First-principles data

According to PBEsol, the (10-10) trigonal Zr3CN2 surface (#164) (film 11.3 angstroms in thickness) has an electron work function of 3.56 eV.
According to PBEsol, a neutral C monovacancy (site 1 of 2) in orthorhombic Hf2TaC3 (#71) (30 atoms/cell) has a density of electronic states g(E) within roughly 0.4 eV on either side of the Fermi level of 0.222 states/eV per atom.
At the r²SCAN level, a (110) surface slab of CdSe (cadmium selenide) (around 8 Å in thickness) shows a calculated energy gap of 0.37 eV.
According to LDA, a neutral N monovacancy in rhombohedral Zr3CN (#161) (supercell size: 30 atoms, reference: pure elements) (remark: doubtful: it includes the strain energy of another functional's geometry) has a defect formation enthalpy ΔH_f of 4.40 eV.
At the WC level, Sn replacing Ge in ilmenite-type manganese metagermanate (substitution level 1/8) shows a total spin moment m_s of the cell of 0.000 Bohr magnetons and a largest atomic spin magnetic moment of 4.425 Bohr magnetons.
As measured, bulk HgSe (F-43m) has a band gap of 0.0 eV (zero-gap material). At the r²SCAN+rVV10 level, the (110) surface of zinc-blende HgSe (F-43m) (13.0 Å film) shows a calculated lowest direct band-gap energy E_dir of 0.498 eV.
At the SCAN level, a neutral W monovacancy in hexagonal tungsten mononitride (#187) (36 atoms/cell) shows a density of electronic states g(E) within roughly 0.4 eV on either side of the Fermi level of 0.412 states/eV per atom.
At the PBEsol level, the (0 1 0) orthorhombic MgZn2SeTe2 surface (#44) (film 6.4 angstroms in thickness) shows an ionization energy of 5.19 eV.
According to HSE06@PBE, kesterite Ag2ZnSiSe4 has a calculated energy gap of 1.72 eV.
At the PBEsol level, orthorhombic Al3GaSb3Bi (#25) shows a mass per unit volume of 5.056 g/cc, a mean NN distance of 2.672 angstrom, a unit-cell edge length a of 4.388 angstrom, a unit cell dimension b of 8.779 angstrom, a c-axis lattice parameter of 6.181 angstrom and a mean separation ⟨d⟩ between gallium and its 4 closest neighbors of 2.662 angstrom.
At the r²SCAN level, the (1 0 0) orthorhombic WVO4 surface (#65) (film 13.2 angstroms in thickness) (remark: not the ground state) shows a density of electronic states g(E) within roughly 0.2 eV on either side of the Fermi level of 0.303 states/eV per atom, a degree of spin polarisation around E_F of 62.70 % and a largest atomic spin magnetic moment of 1.369 Bohr magnetons.
According to PBEsol, Cd replacing Ga (site 2 of 2) in rhombohedral ordered GaAl0.5In0.5O3 (#146) (substitution level 1/8) has a substitution energy of 3.91 eV.